{"formula": "a-SiO2 with OH coverage of 4.1 nm⁻²", "case": "C atom (in a molecule with no bond to the surface; bonded to 3 H and Si; one of 3 alike) of intact adsorbed SiMe3(NMe2), surface coverage 0.69 nm⁻²", "xc": "HSE06 ΔSCF on r2SCAN+rVV10 geometries", "remark": "not checked against measurements; one small patch, and a learned potential made the glass; the surface is metastable, as it has a lower form", "shift in carbon 1s binding energy from its value for C bonded to 3 H and one Si in N,N-dimethyltrimethylsilylamine vapour [eV]": -0.27}
{"formula": "OH- and H-passivated Si(100)-2×1 (one of each per dimer, OH lining one side of the row and H the other)", "case": "C atom (in C2H4O2; bonded to 3 H and C) of reacted acetic acid (inserted into a surface Si-Si bond), surface coverage 0.85 nm⁻²", "xc": "r2SCAN ΔSCF on r2SCAN+rVV10 geometries", "remark": "not checked against measurements; other products may be lower", "BE(C 1s) − BE(C 1s, C bonded to 3 H and C in AcOH gas) [eV]": -1.99, "initial-state contribution to the C 1s core-level shift relative to C bonded to 3 H and C in gas-phase AcOH [eV]": -0.15, "C 1s BE shift due to final-state effects (ref. C bound to 3 H and C in AcOH vapour) [eV]": -1.84}
{"formula": "beta-Si3N4", "sg": "P6_3/m", "case": "C on the N site complexed with C on the N site, charge 0, on the N site with 3 Si at 1.73 Å, atom: C with 1 C at 1.70 Å and 3 Si at 1.88 Å, part of the defect", "xc": "HSE06 ΔSCF on r2SCAN geometries", "remark": "such values missed their lab check", "ΔE_B(C 1s) relative to C_Si (q = 0) [eV]": -6.05}
{"formula": "bare RuAl (110) substrate", "case": "C atom (bonded to 3 H and N; one of 6 alike) of intact adsorbed Al(NMe2)3, surface coverage 1.00 nm⁻²", "xc": "RPBE ΔSCF on r2SCAN+rVV10 geometries", "remark": "not checked against measurements", "core-level C 1s binding-energy shift (relative to C bonded to 3 H and N in gaseous Al(NMe2)3, after adding the adsorbate-free surface's work function) [eV]": -0.93}
{"formula": "4H-SiC", "case": "Cl on the C site, 4H polytype, charge +3, on the C site with 4 Si at 1.89 Å, atom: C with 4 Si at 1.82 to 1.91 Å, 3.2 Å from the defect", "xc": "HSE06 ΔSCF on r2SCAN geometries", "remark": "such values missed their lab check", "ΔE_B(C 1s) relative to the same site in the perfect lattice [eV]": 1.39, "C 1s BE shift referenced to the mean over C sites in the pristine host [eV]": 1.36}
{"formula": "bare α-Al2O3(0001)", "case": "C atom (bonded to 3 H and C; one of 4 alike) of intact adsorbed Zr(NEtMe)4, coverage 0.73 per nm²", "xc": "r2SCAN ΔSCF on r2SCAN+rVV10 geometries", "remark": "not checked against measurements", "core-level C 1s binding-energy shift (relative to C bonded to 3 H and C in gaseous Zr(NEtMe)4) [eV]": -0.18, "initial-state part of the C 1s shift (relative to C bonded to 3 H and C in gaseous Zr(NEtMe)4) [eV]": 0.63, "final-state (screening) part of the C 1s shift (relative to C bonded to 3 H and C in gaseous Zr(NEtMe)4) [eV]": -0.81}
{"formula": "beta-Ga2O3 (010) (clean surface)", "case": "C atom (in C2H3O2; bonded to 2 O and C) of reacted acetic acid (split into C2H3O2 (on Ga) and H (on O)), surface coverage 0.73 nm⁻²", "xc": "r2SCAN ΔSCF on r2SCAN+rVV10 geometries", "remark": "not checked against measurements; the surface is metastable, as it has a lower form; other products may be lower; less sure, as electrons probably drifted into a level that the hole pulls down", "BE(C 1s) − BE(C 1s, C bonded to 2 O and C in AcOH gas) [eV]": -0.16, "C 1s BE shift due to final-state effects (ref. C bound to 2 O and C in AcOH vapour) [eV]": -1.97}
{"formula": "pristine (010) facet of Pnma NiSi (smallest lattice constant b)", "case": "C atom (bonded to 3 H and Si) of intact adsorbed SiMeCl3, surface coverage 0.89 nm⁻²", "xc": "PBEsol ΔSCF on r2SCAN+rVV10 geometries", "remark": "not checked against measurements; the thin slab distorts; the surface is metastable, as it has a lower form; at best metastable, as a reacted form is lower", "core-level C 1s binding-energy shift (relative to C bonded to 3 H and Si in gaseous SiMeCl3, after adding the adsorbate-free surface's work function) [eV]": -1.79}
{"formula": "pristine (-111) facet of m-HfO2", "case": "C atom (bonded to 3 H and N; one of 5 alike) of intact adsorbed HfCp(NMe2)3, surface coverage 0.76 nm⁻²", "xc": "PBEsol ΔSCF on r2SCAN+rVV10 geometries", "remark": "not checked against measurements", "ΔBE(C 1s) vs. C bonded to 3 H and 1 N in HfCp(NMe2)3(g) [eV]": -0.53}
{"formula": "Mo(110), with half a layer of O in threefold hollows (2×1)", "case": "C atom (bonded to 3 H and In; C-In 2.22 Å) of intact adsorbed InMe3, coverage 0.89 per nm²", "xc": "r2SCAN ΔSCF on r2SCAN+rVV10 geometries", "remark": "not checked against measurements; at best metastable, as a reacted form is lower", "C 1s core-level shift relative to C bonded to 3 H and In in gas-phase InMe3, with the work function of the adsorbate-free surface added [eV]": -1.57, "initial-state part of the C 1s shift (relative to C bonded to 3 H and In in gaseous InMe3, after adding the adsorbate-free surface's work function) [eV]": 0.78, "final-state (screening) part of the C 1s shift (relative to C bonded to 3 H and In in gaseous InMe3, after adding the adsorbate-free surface's work function) [eV]": -2.35}
{"formula": "clean Ir(111)", "case": "C atom (bonded to 2 H and 2 C; C-C 1.52 Å) of intact adsorbed BuSH, surface coverage 0.98 nm⁻²", "xc": "r2SCAN ΔSCF on r2SCAN+rVV10 geometries", "remark": "not checked against measurements", "core-level C 1s binding-energy shift (relative to C bonded to 2 H and 2 C in gaseous BuSH, 1.52 and 1.53 Å from its heavy neighbours, after adding the adsorbate-free surface's work function) [eV]": -0.74, "initial-state part of the C 1s shift (relative to C bonded to 2 H and 2 C in gaseous BuSH, 1.52 and 1.53 Å from its heavy neighbours, after adding the adsorbate-free surface's work function) [eV]": 1.12, "final-state (screening) part of the C 1s shift (relative to C bonded to 2 H and 2 C in gaseous BuSH, 1.52 and 1.53 Å from its heavy neighbours, after adding the adsorbate-free surface's work function) [eV]": -1.86}
{"formula": "clean amorphous InGaZnO4", "case": "C atom (bonded to H and 2 O) of intact adsorbed HCOOH, surface coverage 0.86 nm⁻²", "xc": "HSE06 ΔSCF on r2SCAN+rVV10 geometries", "remark": "not checked against measurements; one small patch, and a learned potential made the glass; at best metastable, as a reacted form is lower; less sure, as electrons probably drifted into a level that the hole pulls down", "C 1s XPS chemical shift with respect to C bound to H and 2 O in gas-phase HCOOH [eV]": -0.37}
{"formula": "clean Ru(0001)", "case": "C atom (bonded to 3 H and S) of intact adsorbed MeSH, surface coverage 0.99 nm⁻²", "xc": "r2SCAN ΔSCF on r2SCAN+rVV10 geometries", "remark": "not checked against measurements; at best metastable, as a reacted form is lower", "core-level C 1s binding-energy shift (relative to C bonded to 3 H and S in gaseous MeSH, after adding the adsorbate-free surface's work function) [eV]": -1.59, "initial-state part of the C 1s shift (relative to C bonded to 3 H and S in gaseous MeSH, after adding the adsorbate-free surface's work function) [eV]": 1.41, "final-state (screening) part of the C 1s shift (relative to C bonded to 3 H and S in gaseous MeSH, after adding the adsorbate-free surface's work function) [eV]": -3.00}
{"formula": "clean W(110)", "case": "C atom (bonded to 3 H and O; one of 4 alike) of intact adsorbed Hf(OMe)4, surface coverage 0.88 nm⁻²", "xc": "r2SCAN ΔSCF on r2SCAN+rVV10 geometries", "remark": "not checked against measurements", "core-level C 1s binding-energy shift (relative to C bonded to 3 H and O in gaseous Hf(OMe)4, after adding the adsorbate-free surface's work function) [eV]": -0.99, "initial-state part of the C 1s shift (relative to C bonded to 3 H and O in gaseous Hf(OMe)4, after adding the adsorbate-free surface's work function) [eV]": 1.37, "final-state (screening) part of the C 1s shift (relative to C bonded to 3 H and O in gaseous Hf(OMe)4, after adding the adsorbate-free surface's work function) [eV]": -2.36}
{"formula": "ZrO2(-111) (monoclinic, hydroxylated, bridging OH at 4.5 nm⁻²)", "case": "C atom (in C9H17N2O3Zr; bonded to H, O and 2 C; one of 2 alike) of the adsorbed product of the step O-Zr(C5H5)(NMe2)2* + O3 → O-Zr(NMe2)2(C5H5O3)* (earlier: ZrCp(NMe2)3 binds at O-H and loses NMe2 as HNMe2), surface coverage 0.75 nm⁻²", "xc": "r2SCAN ΔSCF on r2SCAN+rVV10 geometries", "remark": "not checked against measurements; the product may have lower forms", "core-level C 1s binding-energy shift (relative to C bonded to H, 2 C and Zr in gaseous ZrCp(NMe2)3) [eV]": 1.22, "initial-state part of the C 1s shift (relative to C bonded to H, 2 C and Zr in gaseous ZrCp(NMe2)3) [eV]": 1.69, "final-state (screening) part of the C 1s shift (relative to C bonded to H, 2 C and Zr in gaseous ZrCp(NMe2)3) [eV]": -0.47}
{"formula": "TaN(100) (cubic, clean, distorted)", "case": "C atom (bonded to 3 H and C) of intact adsorbed acetic acid, surface coverage 0.65 nm⁻²", "xc": "RPBE ΔSCF on r2SCAN+rVV10 geometries", "remark": "not checked against measurements; the thin slab distorts; the surface is metastable, as it has a lower form; the slab is probably too thin, so it may be 0.4 eV off; at best metastable, as a reacted form is lower", "C 1s binding energy shift with respect to C bound to 3 H and another C in gaseous AcOH (adsorbate-free surface's work function added) [eV]": -2.45}